Simulation summary

compound	symmetry	system	method	remark	result
Se at the site of a nitrogen dangling bond with two Si neighbours and one Ga neighbour, near a Si$_{3}$N$_{4}$–polar Al$_{0.25}$Ga$_{0.75}$N interface	-	1.4 Å into the amorphous Si3N4 from interface 1, the metal face, (0001), of Al0.25Ga0.75N against Si3N4	HSE06 hybrid DFT	one site in one model; shallow levels aren't counted; the carrier is trapped on other atoms nearby	energetically favoured charge state with E$_{F}$ at the top of the Al$_{0.25}$Ga$_{0.75}$N valence band 1 e; favored charge state under n-type-limit conditions, E$_{F}$ = E$_{C}$ of Al$_{0.25}$Ga$_{0.75}$N 0.00 e
ferroelectric LiNbO$_{3}$	-	point defect $\mathrm{Au_{i}}$	HSE06 hybrid DFT	the guest may have taken a host atom's site; this charge state isn't settled	d$_{min}$(Au–O), q = +5 1.97 Å; d$_{min}$(Au–O), q = +3 2.01 Å; d$_{min}$(Au–O), q = +1 2.10 Å
amorphous InGaZnO$_{4}$ surface model (OH coverage = 6.9 nm⁻²)	-	band of the bend of OH bonded to two Zn (mixed with the bend of OH bonded to Ga and In; the lower in wavenumber of 2 such; one mode per cell) at the reacting site after the step O-SiH2(NEt2)* + H2O → O-SiH2(OH)* + HNEt2 (earlier: SiH2(NEt2)2 binds at O-H and loses NEt2 as HNEt2), 1.2 nm² cell	r²SCAN+rVV10	such values missed their lab check in r2SCAN+rVV10; one small patch, and a learned potential made the glass; the product may have lower forms	harmonic frequency 674 cm⁻¹; harmonic frequency ω of the deuterated analog (D for H) 493 cm⁻¹
one He atom on free-standing graphene with a four-atom hole (one C and its three neighbours)	-	-	transition-state theory on RPBE-D3(0) on r²SCAN+rVV10 geometries	not checked against measurements; rough, by a factor of ten or more; no tunnelling	base-10 logarithm of the membrane-crossing rate per opening in s⁻¹ from the gas phase at 1 bar and 25 °C -6.6; base-10 logarithm of the membrane-crossing rate per opening in s⁻¹ from the gas phase at 1 bar and 400 °C 0.9
interstitial O in the SiO$_{2}$/Si(111) interface region	-	0.4 Å into the Si from interface 2, bonded to 2 Si at charge 0	TASK	one site in one model; shallow levels aren't counted	thermodynamically stable charge state across the entire band gap of Si 0.00 e
zinc blende GaAs	F$\bar{4}$3m	point defect $\mathrm{Pt_{Ga}}$, charge +1, spin 1, about Cs symmetry, nucleus: As with 1 Pt at 2.44 Å and 3 Ga at 2.47 to 2.48 Å, 2.44 Å from the atom with the most spin	PBEsol on HSE06 geometries	the ground state is unsure; sensitive to the k-mesh	arsenic-75 quadrupolar coupling constant C$_{Q}$ 23.0 MHz; net spin within the atom's Voronoi cell 0.212 electrons
amorphous oxide of Ga and Zn in the atomic ratio 2:1	-	O vacancy holding one H (charge 0; as H on metal; the missing O was bonded to 2 Ga and 1 Zn; nearest metals Ga at 1.8 Å, Ga at 1.9 Å, Zn at 3.3 Å, Ga at 3.3 Å and Ga at 3.3 Å)	r2SCAN meta-GGA	not checked against measurements; a learned potential made the glass; the structure isn't a minimum in HSE06; it may ionize in a larger cell; this form is never the stable one in HSE06	root-mean-square width of the entire electron spin resonance spectrum arising from indium, gallium and hydrogen hyperfine interactions 126.1 mT; overall ESR hyperfine broadening from In, Ga and H nuclei (standard deviation σ, single dominant nucleus excluded) 3.0 mT; fractional spin participation ratio in a supercell of approximately 170 atoms 0.026
clean anatase-TiO$_{2}$(101) slab	-	F atom (bonded to C, and to Ti of the surface) of intact adsorbed hexafluoroacetylacetone (enol), coverage 0.86 per nm²	PBEsol ΔSCF on r²SCAN+rVV10 geometries	not checked against measurements; at best metastable, as a reacted form is lower	shift in fluorine 1s binding energy from that of fluorine bonded to carbon in Hhfac vapor at 1.32 Å from the neighboring heavy atom -1.59 eV
beta-Si3N4	P63/m	Mg on Si's site next to Si on N's site, charge -2, spin 1/2, on the N site with 3 Si at a mean 1.74 Å, about Cs symmetry, nucleus: Si with 3 N at 1.76 to 1.78 Å and 1 Si at 2.21 Å, 2.21 Å from the atom with the most spin, mean of 2 alike	HSE06 hybrid DFT	-	net spin within the atom's Voronoi cell 0.035 electrons; spin-up minus spin-down s occupation in the atom's PAW sphere -0.002 electrons; site-projected net spin of p character (PAW sphere) -0.001 electrons; d-orbital spin population in the atom's PAW sphere 0.008 electrons
AlN(10$\bar{1}$0) with all Al on-top sites singly occupied by OH and all N on-top sites by H	-	band of the symmetric C-H stretch of CH3 bonded to N (5 modes per cell) at the reacting site after the step O-H* + Hf(NMe2)4 → O-Hf(NMe2)3* + HNMe2, 0.9 nm² cell	rev-vdW-DF2	not checked against measurements; the product may have lower forms	IR band intensity per simulation cell (electric field along the surface normal) 73 km/mol
the reactant complex of the gas-phase protolysis WO2Cl2 + (CH3)3CNH2 → WO2((CH3)3CNH)Cl + HCl	-	singlet	ωB97M-V//ωB97X-D3(BJ)	not checked against measurements	ΔH(298 K) relative to separated reactants -97.5 kJ/mol
GaN(0001), with three F for every four top Ga atoms, after replacing 3.8 N per nm² by 3 F each	-	1.05 nm² cell	r²SCAN+rVV10	a rebuilt layer, which a real surface needn't reach; the polar slab has an unscreened field	initial-state mean Bader charge of the surface gallium atoms that go on to bond 1 added F 1.74 e; mean Bader charge of surface Ga bonded to 1 added F, after modification 1.84 e; ⟨d⟩ before modification (intact back bonds to F and N, surface Ga receiving 1 added F) 1.979 Å; post-modification mean length of intact back-bonds to F and N at surface Ga sites with 1 added F 1.948 Å
RhCl(PF3)2 adsorbed on B-precovered Rh(111) with 23.5 B atoms per nm²	-	1.57 nm² cell	rev-vdW-DF2	the surface itself rearranges; a bond is so stretched that an adsorbate may be little more than its pieces; the layer rearranges into a higher form than its reference, and a lower one may exist; it may split as it lands; the layer has a lower arrangement that the search missed; the search may have missed a lower arrangement of the layer	q$_{Bader}$(ads) -0.47 e; ΔΦ (after minus before adsorption) -0.16 eV; largest harmonic frequency of the adsorbed species 859 cm⁻¹
subsurface interstitial C under the ferromagnetic Co(0001) surface	-	2.1 C atoms/nm², most stable site 2.15 to 4.3 Å deep	rev-vdW-DF2	-	maximum displacement of the host atoms 0.13 Å; lattice distortion energy of the host 0.42 eV
CoSi	P213	free-standing 1.77 nm thick (111) film, 28 atomic layers, unlike faces with the top one Co-terminated and cut 0.71 Å above the next Si layer, 300 K, current along [10-1]	PBEsol on rescaled r²SCAN geometries	not checked against measurements; functionals differ widely on its moments	conductance per unit width in the ballistic limit (Fermi energy shifted by -0.2 eV) 4.61 G₀/nm; conductance per unit width in the ballistic limit (Fermi energy shifted by -0.1 eV) 3.66 G₀/nm; conductance per unit width in the ballistic limit (Fermi energy shifted by +0.1 eV) 3.04 G₀/nm; conductance per unit width in the ballistic limit (Fermi energy shifted by +0.2 eV) 3.32 G₀/nm
α-Al$_{2}$O$_{3}$	-	point defect $\mathrm{Hf_{Al}}$, charge -1, no free-carrier scattering, 1e20 defects/cm³, 300 K, relaxation-time approximation	r²SCAN + T-matrix and Boltzmann transport	this method missed its lab check on dopants that give free carriers; the defect's scattering is probably a little low; may not be converged in the phonon mesh	ν at 50% cumulative κ$_{L}$ 5.3 THz; phonon MFP at 50% thermal conductivity accumulation 24 nm
bare (110)-oriented W	-	band of the symmetric Ru-C stretch of CH bonded to two C and Ru (mixed with the symmetric W-Ru stretch of Ru bonded to five C and four W; one mode per cell) at the reacting site after the step RuCp2 → Ru(C5H5)* + C5H5*, 1.1 nm² cell	DFT (PBEsol)	not checked against measurements; the product may have lower forms	IR band intensity per simulation cell (electric field along the surface normal) 0.0 km/mol
alpha-quartz GeO$_{2}$	P3$_{1}$21	point defect $\mathrm{V_{Ge}}$, net spin 0 μB at charge -2 and 1 μB at charge -3, in a metastable form at charge -2	r2SCAN meta-GGA	a lower electronic state was found; one charge is never the lowest (negative U); an unsure charge correction; one vibration describes it poorly; from an extrapolated curve; such values missed their lab check	Huang–Rhys factor in charge state -3, starting from the geometry of charge state -2 130
reaction Ti(cyclo[CCHCHCHCH])* → Ti* + cyclo[CCHCHCHCH]* on Al-terminated γ-TiAl(110) precovered with 15.3 Al per nm²	-	1.37 nm² cell	r²SCAN+rVV10//rev-vdW-DF2	the same calculation in rev-vdW-DF2 missed its lab check on clean surfaces' barriers; the surface itself rearranges; the layer rearranges into a higher form than its reference, and a lower one may exist; the barrier may be far too high, as the path may not begin at the reactant's lowest pose; the energy of spin polarization is rev-vdW-DF2's; only an estimate, as no saddle converged; the slab's lower magnetic state isn't used	transition-state energy relative to the adsorbed reactant 2.18 eV
monoclinic ZrO$_{2}$	-	$\mathrm{Y_{Zr}}$-$\mathrm{F_{i}}$, charge -2, atom: F with 2 Zr at 2.22 to 2.28 Å, 7 O at 2.35 to 2.78 Å and 1 Y at 2.43 Å, part of the defect	r2SCAN meta-GGA	-	ground-state q$_{Bader}$(F) -0.81 e
GeS$_{2}$ in non-crystalline form	-	one NH3 molecule, at one cell's lowest site, centred 2.14 Å from the nearest atom of the undisturbed glass, closest contact N to Ge 1.99 Å	PBE0-D3(BJ) on r²SCAN+rVV10 geometries	not checked against measurements; a learned potential made the glass; bonds of the glass change	solution energy (relative to the free gas, negative if bound) -1.01 eV
amorphous In-Ga oxide (In:Ga = 1:2)	-	In atom (with a share of the trapped electrons; neighbours O at 2.19, 2.20, 2.23, 2.27 and 2.29 Å; nearest metal In at 2.83 Å; 2.08 Å from the defect) at an O vacancy holding one H (charge -1; as H on metal; the missing O was bonded to 2 In and 2 Ga; nearest metals In at 1.8 Å, Ga at 2.0 Å, In at 2.1 Å, Ga at 2.5 Å and Ga at 3.7 Å)	LAK on r²SCAN geometries	such values missed their lab check, which had only other elements; a learned potential made the glass; metals trap two of the electrons, and in HSE06 such forms are almost never as stable as charge +1	C_Q(¹¹⁵In) -203 MHz; asymmetry parameter of the nuclear quadrupole interaction 0.72
Al3Sc	Pm-3m	Br trapped at a vacancy of Sc	RPBE on rescaled r²SCAN geometries	not checked against measurements	log₁₀(N$_{vac}$/N$_{host}$) for a trapped Br fraction of 0.5 at T = 100 °C -31.9; log₁₀(N$_{vac}$/N$_{host}$) for a trapped Br fraction of 0.5 at T = 400 °C -17.5; log₁₀(N$_{vac}$/N$_{host}$) for a trapped Br fraction of 0.5 at T = 800 °C -10.9
Ag_4 adsorbed on pristine CoSi$_{2}$(111) with an outermost Si-Co-Si trilayer	-	lowest form found, unreacted with the surface	r²SCAN+rVV10	this method missed its lab check	binding energy per atom relative to isolated adatoms (positive = bound) -0.32 eV; dissociation energy for loss of one atom as an isolated adatom -0.26 eV; energy per atom relative to the bulk metal 0.05 eV; average binding energy per atom of the supported cluster, free-atom reference (positive = bound) 3.12 eV; fragmentation energy into adsorbed clusters of 2 and 2 atoms -0.08 eV